{"formula": "bare α-quartz SiO₂(0001) closed by siloxane bridges", "case": "etch step (*O)3SiF + HF(g) + H2O(g) → (*O)2SiF2 + *OH + H2O(g) (HF breaking the Si-O back bond, with H2O as the proton's relay; once the site has reacted with 1 HF), 1.44 nm² cell", "xc": "HSE06-D3(BJ)//r2SCAN+rVV10 with a ωB97M-V cluster correction", "remark": "not checked against measurements", "combined adsorption energy E_ads of both molecules in the pre-reaction complex (negative if favourable) [eV]": -0.77, "energy of reaction for infinitely separated reactants and products [eV]": 0.21, "reaction energy ΔEr (free reactants to adsorbed products, desorption excluded) [eV]": -0.26}
{"formula": "Si(110), with one H on each top Si atom", "case": "etch step (*Si)Si(OH)3 + H2O(g) + NH3(g) → *SiH + NH3(g) + Si(OH)4(g) (H2O breaking the last Si-Si back bond, with NH3 as the proton's relay; once the site has reacted with 2 H2O), 1.25 nm² cell", "xc": "RPBE//r2SCAN+rVV10", "remark": "not checked against measurements", "combined adsorption energy E_ads of both molecules in the pre-reaction complex (negative if favourable) [eV]": -0.49}
{"formula": "hydroxylated bixbyite In₂O₃(111) (3.4 bridging OH nm⁻²)", "case": "etch step *In + *OH + HF(g) + HF(g) → *In-F + HF(g) + H2O(g) (HF turning OH into H2O, with a second HF as the proton's relay), 1.78 nm² cell", "xc": "RPBE//r2SCAN+rVV10", "remark": "not checked against measurements", "combined adsorption energy E_ads of both molecules in the pre-reaction complex (negative if favourable) [eV]": -0.62, "energy of reaction for infinitely separated reactants and products [eV]": -0.48, "reaction energy ΔEr (free reactants to adsorbed products, desorption excluded) [eV]": -1.27}
{"formula": "β-Si₃N₄(0001) (F: 6.0 nm⁻², NH: 6.0 nm⁻²)", "case": "etch step (*N)SiF3 + HF(g) + NH3(g) → *NH + NH3(g) + SiF4(g) (HF breaking the last Si-N back bond, with NH3 as the proton's relay; once the site has reacted with 2 HF), 1.50 nm² cell", "xc": "RPBE//r2SCAN+rVV10", "remark": "not checked against measurements", "combined adsorption energy E_ads of both molecules in the pre-reaction complex (negative if favourable) [eV]": -0.63, "energy of reaction for infinitely separated reactants and products [eV]": -1.35, "reaction energy ΔEr (free reactants to adsorbed products, desorption excluded) [eV]": -1.20, "energy change on desorption of both gaseous product molecules [eV]": -0.15}
{"formula": "hydroxylated rutile SnO2(110), with 4.7 terminal OH and 4.7 bridging OH per nm²", "case": "etch step *Sn + *OH + HF(g) + HF(g) → *Sn-F + HF(g) + H2O(g) (HF turning OH into H2O, with a second HF as the proton's relay), 1.29 nm² cell", "xc": "RPBE//r2SCAN+rVV10", "remark": "not checked against measurements; sensitive to the slab's thickness", "combined adsorption energy E_ads of both molecules in the pre-reaction complex (negative if favourable) [eV]": -0.63, "energy of reaction for infinitely separated reactants and products [eV]": -0.31, "reaction energy ΔEr (free reactants to adsorbed products, desorption excluded) [eV]": -0.83, "energy change on desorption of both gaseous product molecules [eV]": 0.52}
{"formula": "amorphous Si2N2O with 1.7 NH2, 3.4 OH and 3.4 NH per nm²", "case": "etch step (*NH)(*O)Si(OH)2 + H2O(g) + H2O(g) → (*NH)Si(OH)3 + *OH + H2O(g) (H2O breaking the Si-O back bond, with a second H2O as the proton's relay; once the site has reacted with 1 H2O), at the Si that starts bonded to O at 1.62, O at 1.63, O at 1.66 and N at 1.71 Å, whose 1.66 Å bond breaks, 1.18 nm² cell", "xc": "RPBE//r2SCAN+rVV10", "remark": "not checked against measurements; one patch of a glass that a learned potential made; one site of one small amorphous model; the surface is metastable, as it has a lower form", "combined adsorption energy E_ads of both molecules in the pre-reaction complex (negative if favourable) [eV]": -0.71, "ΔE_rxn (separated reactants → separated products, best site found) [eV]": -0.25}
{"formula": "H-covered Ge(111) with one adatom bound to each topmost Ge", "case": "etch step (*Ge)GeH3 + HF(g) + H2O(g) → *GeH + GeH3F(g) + H2O(g) (HF breaking the last Ge-Ge back bond, with H2O as the proton's relay), 1.25 nm² cell", "xc": "HSE06-D3(BJ)//r2SCAN+rVV10 with a ωB97M-V cluster correction", "remark": "not checked against measurements", "combined adsorption energy E_ads of both molecules in the pre-reaction complex (negative if favourable) [eV]": -0.64, "energy of reaction for infinitely separated reactants and products [eV]": 0.16, "reaction energy ΔEr (free reactants to adsorbed products, desorption excluded) [eV]": -0.41, "energy change on desorption of both gaseous product molecules [eV]": 0.56}
{"formula": "Si₀.₅Ge₀.₅(100)-(2×1):H (one H per dimer atom)", "case": "etch step (*Ge)(*GeH)(*Si)Si(OH) + H2O(g) + H2O(g) → (*Ge)(*Si)Si(OH)2 + *GeH2 + H2O(g) (H2O breaking the Si-Ge dimer bond, with a second H2O as the proton's relay), at the Si that starts bonded to O at 1.66, Si at 2.36, Ge at 2.40 and Ge at 2.46 Å, whose 2.46 Å bond breaks, 1.22 nm² cell", "xc": "HSE06-D3(BJ)//r2SCAN+rVV10", "remark": "not checked against measurements; one random arrangement of the alloy", "combined adsorption energy E_ads of both molecules in the pre-reaction complex (negative if favourable) [eV]": -0.86, "energy of reaction for infinitely separated reactants and products [eV]": -0.92, "reaction energy ΔEr (free reactants to adsorbed products, desorption excluded) [eV]": -1.14, "E_des of the gaseous product [eV]": 0.21}
{"formula": "GaN(101̄0) surface passivated with one fluorine atom on every top-layer gallium and one hydrogen atom on every top-layer nitrogen", "case": "etch step *GaF + *NH + HF(g) + H2O(g) → *GaF-F + *NH-H + H2O(g) (HF splitting its H-F bond over GaF and NH, with H2O as the proton's relay), 0.99 nm² cell", "xc": "RPBE//r2SCAN+rVV10", "remark": "not checked against measurements", "combined adsorption energy E_ads of both molecules in the pre-reaction complex (negative if favourable) [eV]": -0.64, "energy of reaction for infinitely separated reactants and products [eV]": 1.41, "reaction energy ΔEr (free reactants to adsorbed products, desorption excluded) [eV]": 1.30, "E_des of the gaseous product [eV]": 0.11}
{"formula": "AlN(10-10), with one NH2 on each top Al and one H on each top N", "case": "etch step *Al + *NH2 + HF(g) + NH3(g) → *Al-F + NH3(g) + NH3(g) (HF turning NH2 into NH3, with NH3 as the proton's relay), 0.93 nm² cell", "xc": "r2SCAN+rVV10", "remark": "not checked against measurements", "combined adsorption energy E_ads of both molecules in the pre-reaction complex (negative if favourable) [eV]": -1.23, "energy of reaction for infinitely separated reactants and products [eV]": -1.44, "reaction energy ΔEr (free reactants to adsorbed products, desorption excluded) [eV]": -1.53}